{"compound": "hydroxylated ZrO₂(1̄11) in the monoclinic phase, with 4.5 bridging OH/nm²", "system": "tetrakis(dimethylamido)hafnium adsorbed on a full inhibitor layer of butylphosphonic acid (bound by BuPO3H2 + OH* → PC4H10O3* + H2O; 4.5 per nm²), less one molecule per cell,, supercell area of 1.33 nm²", "method": "optB88-vdW//r²SCAN+rVV10", "remark": "not checked against measurements; the reference layer relaxed to a lower form", "molecular adsorption energy (negative if bound) [eV]": -1.15}
{"compound": "clean (110) facet of Mo", "system": "Mo(CO)6 adsorbed on a full inhibitor layer of 2,2,6,6-tetramethyl-3,5-heptanedione (enol) (bound by Hthd → C11H19O2* + ½ H2; 1.3 per nm²), supercell area of 1.54 nm²", "method": "rev-vdW-DF2//r²SCAN+rVV10", "remark": "not checked against measurements; it binds more strongly between the inhibitors", "molecular adsorption energy (negative if bound) [eV]": -0.34}
{"compound": "clean (110) facet of W", "system": "(cyclopentadienyl)tris(dimethylamido)hafnium adsorbed on a full inhibitor layer of trimethylamine (bound by NMe3 → C3H8N* + ½ H2; 3.4 per nm²), less one molecule per cell,, supercell area of 1.48 nm²", "method": "optB88-vdW//r²SCAN+rVV10", "remark": "not checked against measurements", "molecular adsorption energy (negative if bound) [eV]": -1.22}
{"compound": "bare TiN(100)", "system": "MoO2Cl2 adsorbed on a full inhibitor layer of butylamine (bound by BuNH2 → C4H10N* + ½ H2; 5.6 per nm²), 1.78 nm² cell", "method": "optB88-vdW//r²SCAN+rVV10", "remark": "not checked against measurements; it binds more strongly between the inhibitors", "molecular adsorption energy (negative if bound) [eV]": -0.71}
{"compound": "amorphous Al2O3 with 7.2 OH per nm²", "system": "MoO2Cl2 adsorbed on a full inhibitor layer of ethanol (bound by EtOH + OH* → C2H5O* + H2O; 5.4 per nm²), less one molecule per cell,, 1.11 nm² cell", "method": "optB88-vdW//r²SCAN+rVV10", "remark": "not checked against measurements; one patch of a glass that a learned potential made; the slab has a lower form", "molecular adsorption energy (negative if bound) [eV]": -1.03}
{"compound": "SiOCH, modeled as methylated amorphous SiO₂ with 2.8 Si-CH₃ and 1.4 OH per nm²", "system": "RuO4 adsorbed on a full inhibitor layer of methanesulfonic acid (bound by MeSO3H + OH* → CH3SO3* + H2O; 0.7 per nm²), supercell area of 1.45 nm²", "method": "r²SCAN+rVV10", "remark": "not checked against measurements; one patch of a glass that a learned potential made; the slab may have a lower form", "molecular adsorption energy (negative if bound) [eV]": -0.48}
{"compound": "amorphous Si3N4 with 4.3 NH2 and 4.3 NH per nm²", "system": "H2 adsorbed on a full inhibitor layer of methanesulfonic acid (bound by MeSO3H + NH2* → CH3SO3* + NH3; 3.4 per nm²), 1.16 nm² cell", "method": "rev-vdW-DF2//r²SCAN+rVV10", "remark": "r2SCAN+rVV10 missed its lab check on layers' densities and losses; one patch of a glass that a learned potential made; the slab has a lower form", "molecular adsorption energy (negative if bound) [eV]": -0.07}
{"compound": "amorphous TiO2 with 4.1 OH per nm²", "system": "tricarbonyl(cycloheptatriene)molybdenum adsorbed, 1.46 nm² cell", "method": "r²SCAN+rVV10", "remark": "not checked against measurements; one patch of a glass that a learned potential made", "molecular adsorption energy (negative if bound) [eV]": -1.10}
{"compound": "OH-terminated amorphous HfO₂ (6.7 OH nm⁻²)", "system": "tetrakis(tert-butoxo)hafnium adsorbed on a full inhibitor layer of bis(dimethylamino)dimethylsilane (bound by SiMe2(NMe2)2 + H* → SiC4H12N* + C2H7N; 1.7 per nm²), less one molecule per cell,, supercell area of 1.19 nm²", "method": "HSE06-D3(BJ)//r²SCAN+rVV10", "remark": "not checked against measurements; crowded by its periodic images; one patch of a glass that a learned potential made", "molecular adsorption energy (negative if bound) [eV]": -1.66}
{"compound": "dimerized Si(100)-(2×1) surface saturated with one Cl atom per dimer atom", "system": "GeCl4 adsorbed, supercell area of 1.18 nm²", "method": "rev-vdW-DF2//r²SCAN+rVV10", "remark": "not checked against measurements", "molecular adsorption energy (negative if bound) [eV]": -0.27}
{"compound": "clean (0001) facet of Ru", "system": "tetrakis(dimethylamido)titanium adsorbed, supercell area of 1.01 nm²", "method": "optB88-vdW//r²SCAN+rVV10", "remark": "not checked against measurements; crowded by its periodic images", "molecular adsorption energy (negative if bound) [eV]": -2.98}
{"compound": "clean (111) facet of Cu", "system": "tetraisopropoxohafnium adsorbed on a full inhibitor layer of aniline (bound by aniline → C6H6N* + ½ H2; 5.4 per nm²), supercell area of 1.48 nm²", "method": "rev-vdW-DF2//r²SCAN+rVV10", "remark": "not checked against measurements", "molecular adsorption energy (negative if bound) [eV]": -0.73}
{"compound": "OH-terminated amorphous Ta₂O₅ (4.7 OH nm⁻²)", "system": "tetraisopropoxohafnium adsorbed, supercell area of 1.27 nm²", "method": "ωB97M-V//r²SCAN+rVV10", "remark": "not checked against measurements; one patch of a glass that a learned potential made; the adsorbed molecule has a nearly broken bond; the slab has a lower form", "molecular adsorption energy (negative if bound) [eV]": -3.23}
{"compound": "a-MoO₃ surface (4.1 OH nm⁻²) representing the native oxide of molybdenum", "system": "methoxo(methyl)bis(methylcyclopentadienyl)hafnium adsorbed, supercell area of 1.46 nm²", "method": "rev-vdW-DF2//r²SCAN+rVV10", "remark": "not checked against measurements; a lower, reacted state exists; an electron probably moves on adsorption; one patch of a glass that a learned potential made", "molecular adsorption energy (negative if bound) [eV]": -0.96}